DFT results

tetragonal HgCu₂O₄ (space group I4₁/a) was studied in r²SCAN+U+rVV10, where its formation energy equals -0.55 eV/atom.